Computed values

With r²SCAN, we obtain for ZnCdSn$_{3}$O$_{8}$ in Cm, monoclinic (remark: without LO-TO splitting) a top zone-centre optical mode of 672 1/cm. With r2SCAN+D3(BJ), we obtain for Mg$_{2}$ZnCdSe$_{4}$ in I-4, tetragonal an electron effective mass of 0.18 m_0. With MACE-MPA-0 (machine-learned potential), we obtain for Ta$_{5}$Mo in P4/mmm, tetragonal an elastic stiffness c44 of 37.63 GPa, a Poisson's ratio from the Hill-averaged bulk and shear moduli of 0.400, an isotropic aggregate V$_{P}$ of 4.259 km/s, an isotropic aggregate V$_{S}$ of 1.737 km/s and a Debye temperature from elastic constants of 224.1 K. Calculations on RhSb in P6$_{3}$/mmc, hexagonal with HSE06 yield a computed E$_{gap}$ of 0.00 eV. Calculations on MgV$_{2}$O$_{6}$ in C2/m, monoclinic with HSE06 yield a computed E$_{gap}$ of 4.10 eV. Calculations on BeZn$_{4}$S$_{3}$Se$_{2}$ in R3m, rhombohedral with vdW-DF2 yield an E$_{f}$ of -0.88 eV per atom. With r2SCAN+rVV10+SOC, we obtain for Ba$_{2}$AgCu in R3m, rhombohedral (under biaxial strain of -3% in the (11-20) plane, other dimensions fixed) a DOS near E$_{F}$ (about ±0.2 eV) of 0.679 states/eV per atom, a mean carrier speed at the Fermi energy of 3.681 10⁵ m/s, an elastic strain energy of 9.176 meV/atom and a mean biaxial stress (tension positive) of -1.375 GPa. With PET-OMat-S (machine-learned potential), we obtain for WZrC2 in P-6 a Voigt–Reuss–Hill shear modulus of 93.06 GPa, a Hill Young's modulus E$_{H}$ of 247.6 GPa, an elastic stiffness c11 of 319.1 GPa, an elastic stiffness c12 of 214.2 GPa, an elastic stiffness c13 of 145.6 GPa and an elastic stiffness c33 of 566.7 GPa. Calculations on MgCdZn$_{2}$S$_{4}$ in I-42m, tetragonal (-0.75% axial strain in the [110] direction) with WC yield a computed E$_{gap}$ of 1.89 eV. With r²SCAN, we obtain for CuHg$_{2}$GaTe$_{4}$ in I-42m, tetragonal a lowest zone-center optical phonon frequency (negative if imaginary) of 31.53 1/cm, a direction-averaged lattice contribution to the thermal conductivity at room temperature of 1.643 W m⁻¹ K⁻¹, a lattice thermal conductivity perpendicular to the c axis at room temperature of 1.840 W m⁻¹ K⁻¹, a c-axis component of the lattice thermal conductivity tensor at room temperature of 1.249 W m⁻¹ K⁻¹ and an isotropic average of the lattice thermal conductivity tensor at room temperature in the absence of isotopic disorder of 1.653 W m⁻¹ K⁻¹. Calculations on Ca$_{2}$MgPAs in Cmc2$_{1}$, orthorhombic with LDA yield a V/N of 23.1 Å^3/atom. With LDA, we obtain for NaKSeO$_{4}$ in I-4, tetragonal a computed E$_{gap}$ of 3.88 eV. Calculations on In4BAs4Sb in R3m with r²SCAN yield a V/N of 26.9 Å^3/atom. Calculations on Zn2HgBeS4 in I-42m with GGA-PBEsol yield a lowest zone-center optical phonon frequency (negative if imaginary) of 60.37 1/cm. With PET-OMAD-S+D3(BJ) (machine-learned potential), we obtain for CsKSe in P4/nmm a lowest zone-center optical phonon frequency (negative if imaginary) of 46.03 1/cm. Calculations on SrSiSn$_{3}$ in Fmm2, orthorhombic with rev-vdW-DF2 yield a V/N of 29.4 Å^3/atom. Calculations on Nb2WMo in Pmmm with vdW-DF2 yield a DOS near E$_{F}$ (about ±0.2 eV) of 0.735 states/eV per atom, a mean carrier speed at the Fermi energy of 6.362 10⁵ m/s, a Voigt–Reuss–Hill shear modulus of 67.95 GPa, a Hill Young's modulus E$_{H}$ of 183.1 GPa, a Poisson's ratio from the Hill-averaged bulk and shear moduli of 0.347 and an isotropic aggregate V$_{P}$ of 5.189 km/s. With optB86b-vdW, we obtain for InSeS$_{2}$ in P1, triclinic (remark: doubtful: it includes the strain energy of another functional's geometry) an E$_{f}$ of -0.33 eV per atom. With GGA-PBEsol, we obtain for MgHg4S4Se in R3m (-1.6% biaxial strain in the (0001) plane) a V/N of 25.0 Å^3/atom. Calculations on Ga$_{4}$AlP$_{5}$ in I-4m2, tetragonal with r²SCAN yield a V/N of 20.3 Å^3/atom. With LDA, we obtain for AsSeI in P3m1, trigonal (remark: doubtful) an electron effective mass of 0.22 m_0. Calculations on SiGe$_{2}$ in Imm2, orthorhombic with GFN1-xTB (tight binding) (remark: without LO-TO splitting) yield a top zone-centre optical mode of 323 1/cm. With r²SCAN, we obtain for Al4P2AsSb in Amm2 a V/N of 23.1 Å^3/atom. Calculations on SrLaAgSeTe2 in Cmcm with LDA yield a hole effective mass (harmonic mean over directions) of 0.485 m_0. Calculations on VNb$_{5}$N$_{6}$ in P-62m, hexagonal with GGA-PBEsol yield a bulk modulus K of 340 GPa. Calculations on SbTaO$_{4}$ in Pnc2, orthorhombic with GGA-PBEsol (remark: doubtful) yield a hole effective mass (harmonic mean over directions) of 1.164 m_0. Calculations on ZrSc$_{7}$Bi$_{4}$ in I-42m, tetragonal (lattice parameters set to ZrSc$_{7}$Sb$_{4}$ values) with PET-OMat-S (machine-learned potential) yield a lowest zone-center optical phonon frequency (negative if imaginary) of 54.96 1/cm. Calculations on Sr2Rh in Fm-3m with optPBE-vdW yield a DOS near E$_{F}$ (about ±0.2 eV) of 0.963 states/eV per atom and a mean carrier speed at the Fermi energy of 3.302 10⁵ m/s. With r²SCAN, we obtain for Bi$_{2}$Te$_{2}$O$_{7}$ in C2/m, monoclinic (remark: without LO-TO splitting) a top zone-centre optical mode of 713 1/cm. Calculations on CsRbNa$_{2}$S$_{2}$ in P4mm, tetragonal with r2SCAN+D3(BJ) yield a V/N of 28.4 Å^3/atom. With r²SCAN, we obtain for MgCdHgSe$_{3}$ in Imm2, orthorhombic a V/N of 28.2 Å^3/atom. With r²SCAN, we obtain for PtZnGe4N4 in P42/mcm (remark: doubtful: two programs disagree under PBEsol) a volumetric mass density of 3.235 g/cm³, an avg. NN distance r$_{NN}$ of 1.731 angstrom, a cell parameter a of 6.391 angstrom, a unit cell dimension c of 15.26 angstrom and a mean radius of the first coordination shell around the germanium site of 1.626 angstrom.